Computed values

We ran PET-OMat-S (machine-learned potential) on a (10-10) slab of Ti-Nb-Zn compound TiNb2Zn6 in P6/mmm (12.6 Å film) and found that its surface energy is 1.44 J/m2.

We ran TM on Sc4Se3STe2 in Cm (remark: doubtful) and found that its mean electron mass is 0.47 m_e.

We ran r²SCAN on a neutral Ge vacancy in LaTiGe3 in P63/mmc (30-atom cell) and found that its mean outward shift of the defect site's first shell of neighbours is 0.035 Å and its largest shift of a host atom is 0.097 Å.

When a (1 0 0) slab of LaPt3Sb (lanthanum platinum antimonide) in I4mm (12.5 Å film) is calculated with GGA-PBEsol, the density of states within about 0.2 eV of the Fermi level is 0.540 states/eV per atom.

We ran SevenNet-l3i5 (machine-learned potential) on a Cu_Pd center (11-fold site) in Pd2P (palladium phosphide) in P31m (1 in 18) and found that its substitution energy is 0.46 eV.

We ran HSE06 on a (0 1 0) slab of Ca2AgGaN (calcium silver gallium nitride) in P21/m (7.2 Å film) and found that its computed band gap is 0.00 eV.

We ran GGA-PBEsol on an Y_Tb center in AuCu3-type TbTl3 (25% Y) (remark: not the ground state) and found that its lattice constant a is 4.682 Å, its mean distance from the doped site to its 12 nearest neighbours is 3.312 Å and its change in volume per atom is -0.086 %.

When the (100) surface of RbSnCl3 in P21/m (16.5 Å film) is calculated with r²SCAN+D3(BJ)-ATM, the ionization energy is 6.09 eV.

We ran HSE06 on an As_Ge center in Sc3CoIn3Ge2 (scandium cobalt indium germanide) in P31m (1 in 6) and found that its density of states within about 0.4 eV of the Fermi level is 0.349 states/eV per atom.

When a Ga_Si center in TiSi2C3 in Imm2 (1 in 10) is calculated with PET-OMat-S (machine-learned potential), the substitution energy is 2.06 eV.

When HfTe3 (hafnium telluride) in P-1 is calculated with HSE06+D3(BJ), the computed band gap is 0.00 eV.

When a neutral Rh_Hf center in Hf-Rh-In compound Hf3Rh2In3 in P31m (48-atom cell, from the pure elements) is calculated with HSE06 (remark: doubtful: it includes the strain energy of another functional's geometry), the defect formation energy is 1.29 eV.

We ran revM06 on RbLiH2Br2Cl2 in C2 and found that its computed band gap is 6.75 eV.

We ran HSE06 on a neutral Ta-on-Ge antisite (site 1 of 4) in Ta9VGe6 in Amm2 (32-atom cell) and found that its density of states within about 0.4 eV of the Fermi level is 0.431 states/eV per atom.

When the (010) surface of CaLaNiCu in Amm2 (3.9 Å film) is calculated with r²SCAN, the surface energy is 0.87 J/m2.

When the (11-20) surface of CrIr in P-6m2 (12.0 Å film) is calculated with r²SCAN+rVV10 (remark: doubtful: the cells may be in different spin or electronic states, so their differences needn't come from the stated change), the work function is 4.78 eV.

When In3Ga3SeTe5 in Cm is calculated with rVV10, the shear modulus (Hill average) is 13.52 GPa, the Young's modulus (Hill average) is 34.28 GPa and the Poisson's ratio (Hill average) is 0.268.

When a neutral Va_Sc center (site 1 of 7) in ordered Sc7Hf0.5Ti0.5 in Amm2 (32-atom cell) is calculated with r²SCAN+SOC, the density of states within about 0.4 eV of the Fermi level is 1.527 states/eV per atom.

When SiBiTe3 in P-31m is calculated with rev-vdW-DF2 (remark: doubtful), the mean electron mass is 0.19 m_e.

We ran HSE06 on a (1 0 0) slab of Mn-Fe-Co compound Mn2Fe5Co in I4mm (5.9 Å film) (remark: doubtful) and found that its work function is 4.62 eV.

We ran vdW-DF-cx on CaLa3Pt2 in Pmc21 and found that its density of states within about 0.4 eV of the Fermi level is 0.945 states/eV per atom.

We ran vdW-DF2 on Ca3Ag3As2Sb in P-62m and found that its computed band gap is 0.00 eV.

When a neutral Va_Ag center in Ba2AgCuTe2F2 in P-4m2 (32-atom cell, from the pure elements) is calculated with GGA-PBEsol, the defect formation energy is 0.14 eV.

When Mo4S6TeSe in P1 is calculated with r²SCAN+D3(BJ), the hole mass (harmonic mean over directions) is 0.843 m_e and the energy of mixing from Mo2S3Te and Mo2S3Se in the Cm structure is 0.625 meV/atom.

We ran r²SCAN on a Mn_Fe center (4-fold site) in Fe3B2 (iron boride) in P4/mbm (1 in 24) and found that its substitution energy is 0.00 eV.

We ran GGA-PBEsol on Pd4Ni4Pt in I4/mmm and found that its density of states within about 0.4 eV of the Fermi level is 1.469 states/eV per atom, its spin polarisation near the Fermi level is -51.47 %, its shear modulus (Hill average) is 80.47 GPa, its Young's modulus (Hill average) is 214.8 GPa, its elastic constant C11 is 335.4 GPa and its elastic constant C12 is 137.6 GPa.

We ran vdW-DF3-opt1 on a neutral N interstitial in Hf2TiGe2 in P4/mbm (30-atom cell, from the pure elements) (remark: doubtful: it includes the strain energy of another functional's geometry) and found that its defect formation energy is -3.57 eV.

We ran r²SCAN on a neutral Va_Ba center in Ba-Mg-Zn-Al compound Ba2MgZn3Al4 in P-4m2 (30-atom cell, from the pure elements) and found that its defect formation energy is 3.40 eV.

When Pb substituting for Si (site 1 of 2) in SnSiGe2 in P-4m2 (1 in 8) is calculated with r²SCANh, the computed widest gap near the Fermi level is 0.436 eV and the computed gap between filled and empty levels is 0.436 eV.

We ran r²SCAN on Cl substituting for S in WMoSSe3 in Pmm2 (1 in 8) and found that its computed widest gap near the Fermi level is 0.500 eV and its computed gap between filled and empty levels is 0.214 eV.

We ran optB86b-vdW on the Nb-Mo-Mn compound Nb6MoMn in Cmmm and found that its density of states within about 0.4 eV of the Fermi level is 0.921 states/eV per atom.

When the Sr-Ag-Bi compound Sr2AgBi in Fm-3m is calculated with PBEsol+D3(BJ), the volume is 29.4 Å³/atom.